Simulation summary

Compound  Case  Theory  Remark  Result
NbGa3 on Si(111)  -  r2SCAN with HSE06 band edges  this method failed its lab check  φBn 0.67 eV; φBp 0.45 eV
Fe(110)/K-terminated KMgF3(001)  -  r2SCAN+rVV10 with HSE06 band edges  -  φBn 4.25 eV
amorphous Al0.6Y0.4O1.5 on 3C-SiC  -  r2SCAN with hybrid band edges  a learned potential made the glass; this method failed its lab check  conduction band offset (Al0.6Y0.4O1.5 relative to 3C-SiC) 2.871 eV; valence band offset (barrier for holes) 1.544 eV
ZrSi2/c-BN(110) interface  -  r2SCAN with HSE06 band edges  this method failed its lab check  φBn 2.65 eV; φBp 3.13 eV
W substituting for Ni at the NiSi(100)/Si(111) interface  1.3 x 10^14 cm^-2  r²SCAN  an idealized interface; this method failed its lab check  n-type SBH 0.27 eV; p-type Schottky barrier height 0.50 eV
MnAl(101) (P4/mmm)/Rb2Te(110) (Fm-3m) interface  -  r2SCAN+rVV10 with HSE06 band edges  this method failed a lab check: a barrier's change between two metals on one substrate  φBn 0.50 eV; φBp 2.02 eV
Pt/InGaAs2(110) interface  -  r2SCAN with HSE06 band edges  this method failed a lab check: a barrier's change between two contacts on one III–V crystal; this method failed a lab check: a barrier's change between two nitrides or other such compounds on Si or Ge  φBn 0.10 eV; φBp 0.42 eV
AgMg(110)/NaF(001)  -  r2SCAN+rVV10 with HSE06 band edges  -  φBn 2.46 eV
GaN channel with an a-Hf0.6Sc0.4O1.8 dielectric  -  r2SCAN with hybrid band edges  a learned potential made the glass; this method failed a lab check: barrier for electrons  conduction band offset (Hf0.6Sc0.4O1.8 relative to GaN) 1.964 eV
the interface of TiSi(111) on Si(001)  -  HSE06  an idealized interface; the same calculation in r2SCAN failed its lab check  n-type SBH 0.52 eV; p-type Schottky barrier height 0.63 eV
TiAl3(101) (I4/mmm)/CuInTe2(110) (I-42d) interface  -  r2SCAN+rVV10 with HSE06 band edges  this method failed a lab check: a barrier's change between two metals on one substrate  φBn 0.24 eV; φBp 0.59 eV
MoP/Si(110) interface  -  r2SCAN with HSE06 band edges  this method failed its lab check  φBn 0.33 eV; φBp 0.79 eV